With optB88-vdW on rev-vdW-DF2 geometries, we obtain for an ordered monolayer of the alkyne C10H18 (Si-H* + R-C≡CH → Si-CH=CHR*, R = octyl) on H–Si(111) (one H on each surface Si) (remark: not checked against measurements; a small difference, which magnifies errors) an incremental reaction energy per added molecule (3.13 → 3.91 nm⁻², negative if exothermic) of -3.5 eV and an incremental reaction energy per added molecule (3.91 → 5.21 nm⁻², negative if exothermic) of -1.3 eV. Calculations on free-standing wz-ZnO(10-10) (bulk space group P6_3mc, thickness of 6 cation layers) (2×1 cell, with 1 H2O taken up on each face per 34 Å² cell) with PBEsol on r²SCAN+rVV10 geometries (remark: the same calculation in r2SCAN+rVV10 missed its lab check) yield an E<sub>surf</sub> (mean of both faces, relative to the crystal and free H2O at 0 K) of 0.4 J/m2 and an adsorption energy per H<sub>2</sub>O relative to the bare film (negative if favorable) of -1.220 eV. Calculations on an O atom (bonded to 2 In and 2 Zn at 2.00 to 2.27 Å) in amorphous InGaZnO<sub>4</sub> generated with a cooling rate of 270 K/ps (defect-free, quenched sample 3) with LAK on r²SCAN geometries (remark: such values missed their lab check; a learned potential made the glass; the sign means little, as η is near 1) yield a ¹⁷O quadrupolar coupling constant C_Q of -2.14 MHz. Calculations on the gas-phase ion-pair formation e⁻ + AlH(NEtMe) → AlH⁻ + NEtMe⁺ (rearranged) + e⁻ with PBE0-D3(BJ)//ωB97X-D3(BJ) (remark: not checked against measurements) yield a thermochemical threshold E<sub>th</sub>(0 K) of 7.44 eV. With DFT-PBEsol, we obtain for tetragonal (P42/nmc) HfO<sub>2</sub> doped with Mo on 12.5% of the cation sites and charge-compensating vacancies on 6.25% of the cation sites (stress-free, one quasi-random Hf26Mo4O64 cell) (remark: not checked against measurements; the tetragonal cell is distorted, and is tetragonal only on average) a smallest of the three pseudocubic lattice parameters of 5.035 angstrom, an intermediate-length cell edge in the pseudocubic setting of 5.056 angstrom and a longest pseudocubic lattice constant of 5.219 angstrom. With RPBE//rev-vdW-DF2, we obtain for cyclo[C(CH<sub>2</sub>CH<sub>3</sub>)CH<sub>2</sub>CH<sub>2</sub>CH<sub>2</sub>CH<sub>2</sub>CH<sub>2</sub>]* on Ru(0001) (remark: the same calculation in rev-vdW-DF2 missed its lab check) a ΔE<sub>f</sub> [CH<sub>4</sub>(g)/H<sub>2</sub>(g) reference] of 7.99 eV. Calculations on the reaction SiCl* → Cl* + Si* on Si-terminated hexagonal MoSi2(10-11) with rev-vdW-DF2 (remark: this method missed its lab check) yield an E<sub>a</sub> from the adsorbed reactant of 0.68 eV. With r²SCAN+rVV10, we obtain for a Cl atom (in ClF; bonded to F, and to O of the surface) of reacted ClF3 (split into ClF (on O and Zr) and 2 × F (on Zr)) on clean m-ZrO<sub>2</sub>(-111) (coverage 0.75 per nm²) (remark: other products may be lower) a chlorine–fluorine bond length of 1.73 angstrom, a Cl(adsorbate)-O(surface) bond distance of 1.50 angstrom and a height h above the top non-H atom of the adsorbate-free slab of 1.7 angstrom. Calculations on the hydrolytic cleavage of the Si–N bond of Si(OH)<sub>2</sub>-NH in the cyclic silicon nitride cluster Si(OH)<sub>2</sub>NH(SiH<sub>2</sub>NH)<sub>2</sub> by aqueous acid (H<sub>3</sub>O⁺) (3 further explicit waters, etchant at 1 mol/L, associative path) with ωB97M-V/C-PCM//B3LYP-D4 (remark: this method missed its lab check; ωB97M-V's Si-N barriers are far below those from measured etch rates) yield a Gibbs energy of activation at 25 °C taken as the largest increase from the reactants or any preceding minimum of 44.4 kJ mol⁻¹ and a per-bond log10 TST rate (rate in s⁻¹) for 1 M etchant at T = 25 °C of 5.0. Calculations on gaseous H3PO3 (name: phosphonic acid) with ωB97M-V//ωB97X-D3(BJ) (remark: not checked against measurements) yield an ionization energy (adiabatic) of 10.62 eV. With a mean-field microkinetic model on optB88-vdW//rev-vdW-DF2 (worse than guessing on published processes), we obtain for thermal ALD of CoSi on Co/Si-terminated CoSi(100) from Co(acac)2, then SiH3CH3 (doses: 10 Pa for 2 s then 100 Pa for 10 s, with 5 s purges, acac: acetylacetonate) (remark: this model missed its lab check; growth from the precursor alone may be false; the model has no sink for the precursor's carbon, so any that stays limits growth; no growth of CoSi, with solid SiO2 favoured; that may be false, as this functional puts deposition too far uphill; not yet steady) a net Co GPC at 100 °C of 0.00 atoms/nm², a net Si GPC at 100 °C of 0.00 atoms/nm², a net Co GPC at 300 °C of 0.021 atoms/nm² and a net Si GPC at 300 °C of 0.042 atoms/nm². With B2GP-PLYP-D3(BJ)//ωB97X-D3(BJ), we obtain for the removal of NH<sub>2</sub> from gaseous WO<sub>2</sub>(NH<sub>2</sub>)<sub>2</sub> to leave WO<sub>2</sub>(NH<sub>2</sub>) (remark: not checked against measurements) a 0 K bond dissociation energy of 4.38 eV. Calculations on polar orthorhombic (Pca21) ZrO2 with In on 3.12% of the cation sites and Ta on 3.12% of the cation sites (stress-free, one quasi-random Zr30InTaO64 cell, uniform polarization reversal with oxygen crossing the cation planes, through Pbcm) with r²SCAN+rVV10 (remark: this method missed its lab check; real films switch at far lower fields) yield a homogeneous-switching coercive field from the path's steepest slope, forward of 13.8 MV/cm and an E<sub>c</sub> (intrinsic, max. path slope, backward) of 13.8 MV/cm. With rev-vdW-DF2 on r²SCAN+rVV10 geometries, we obtain for Co/1T-PtSe<sub>2</sub> monolayer with one upper-face Se monovacancy (one Co atom, no substrate) (remark: the same calculation in r2SCAN+rVV10 missed its lab check) an E<sub>sheet</sub> + E<sub>free</sub> atom − E<sub>sheet</sub>+atom at the most stable site of 4.25 eV, an E<sub>TS</sub> (through-sheet penetration, free atom = 0) of -2.31 eV, an energy of the most strongly bound site measured from the adatom state on the pristine sheet of -1.93 eV and an energy of the penetration transition state referenced to the adatom on the pristine sheet of 0.01 eV. With ωB97X-D3(BJ), we obtain for gaseous PCl2(SMe)⁺ (doublet, cation of: dichloro(methanethiolato)phosphine) a highest Hirshfeld spin population among the chlorine atoms of 0.14 and a Hirshfeld spin population on the methanethiolato ligand of 0.30. Calculations on an inhibitor layer of imidazole (bound by imidazole → C3H3N2* + ½ H2) on clean TiN(100) (1.78 nm² cell) with rev-vdW-DF2//r²SCAN+rVV10 (remark: r2SCAN+rVV10 missed its lab check on layers' densities and losses) yield a reaction energy per added molecule from 3.9 to 4.5 per nm² of 0.06 eV. Calculations on Si on Hf's site next to interstitial H in HfZrO4 in Pc (an ordered alloy, in its lowest form at each charge) with DD-r²SCAN (remark: not checked against measurements) yield a lowest of the three principal elastic dipole components, charge +1, Fermi level pinned to the VBM (positive = lattice dilation) of -13.2 eV, an intermediate principal value of the elastic dipole tensor (positive = expansive) for charge state +1, Fermi level at the VBM of -4.3 eV and a largest principal value of the elastic dipole tensor in charge state +1 with the Fermi level at the VBM (positive for lattice expansion) of 9.4 eV. Calculations on the reaction [C2H3O2]* + Zr(NMe2)4 → NMe2* + [C2H3O2]Zr(NMe2)3 (Zr(NMe2)4 = tetrakis(dimethylamido)zirconium) at a full inhibitor layer of acetic acid (bound by AcOH + OH* → C2H3O2* + H2O; 3.4 per nm²), less one molecule per cell, on amorphous SiO2 with 4.1 OH per nm² (1.45 nm² cell, gas at 10 Pa) with transition-state theory on ωB97M-V//r²SCAN+rVV10 (remark: not checked against measurements; an unconfirmed saddle; one patch of a glass that a learned potential made; the slab has a lower form; with estimated vibrations) yield a log10 of the rate constant from the adsorbed state in s⁻¹ at 250 °C of 11.4. Calculations on SiH3(NMe2) adsorbed on fluorinated monoclinic HfO2(-111), with 18.3 F per nm² (coverage 0.76 per nm², intact) with r²SCAN+rVV10 (remark: the surface is metastable, as it has a lower form; a bond of the surface opens) yield a Bader charge on the adsorbate (net, positive for electron loss) of 0.20 e and a vacuum level shift ΔE<sub>vac</sub> due to adsorption of -0.87 eV. Calculations on the gas-phase reaction Y(SH)3 → Y(SH)2 + SH with a collision-limit estimate on ωB97M(2)//PBE0-D3(BJ) (remark: not checked against measurements) yield an upper-limit estimate of log10(k<sub>∞</sub> / s⁻¹) at T = 200 °C of -25.4, an upper-limit estimate of log10(k<sub>∞</sub> / s⁻¹) at T = 300 °C of -17.9 and an upper-limit estimate of log10(k<sub>∞</sub> / s⁻¹) at T = 400 °C of -12.6. Calculations on dissociative electron attachment to gas-phase ReF<sub>4</sub> yielding ReF<sub>3</sub>⁻ + F with CCSD(T)//ωB97X-D3(BJ) (remark: not checked against measurements) yield a thermochemical threshold E<sub>th</sub>(0 K) of 2.64 eV. With PBEsol ΔSCF on r²SCAN geometries, we obtain for a substitutional Re impurity at the Si site in β-silicon nitride in P6<sub>3</sub>/m, No. 176 (charge -1, atom: N with 2 Si at 1.66 to 1.67 Å and 1 Re at 1.99 Å, 2.0 Å from the defect) (remark: such values missed their lab check) a nitrogen 1s core-electron binding energy minus its value at the same site in the defect-free lattice of -1.48 eV and a N 1s BE shift referenced to the mean over N sites in the pristine host of -1.38 eV. Calculations on WO(C2H5)Cl3 adsorbed on W(110) with r²SCAN+rVV10//rev-vdW-DF2 (remark: the same calculation in rev-vdW-DF2 missed its lab check; some starts fell apart, so it may be short-lived) yield a formation energy with W(s), CH<sub>4</sub>(g), HCl(g), H<sub>2</sub>O(g) and H<sub>2</sub>(g) as reference species of -4.30 eV. Calculations on a substitutional B impurity at the Si site in 4H-silicon carbide (on the hexagonal site of Si, net spin 1 μB at charge 0 and 0 μB at charge -1) with DD-r²SCAN + one-dimensional multiphonon theory with HSE06 coupling (remark: such values missed their lab check badly, and real capture can be far faster) yield a direct multiphonon electron capture cross-section at 300 K, charge state 0 of 4.2e-24 cm².